First-principles data

PuAsSe in P4/nmm by PBEsol => V/N 21.1 Å³ per atom
CuBa2O2I2 in P21/m by r²SCAN+rVV10 => V/N 26.5 Å³ per atom
PdHoSi in Pnma by PBE => V/N 18.7 Å³ per atom
Hf2Br6Cl in C2/m by r²SCAN+rVV10 => V/N 29.9 Å³ per atom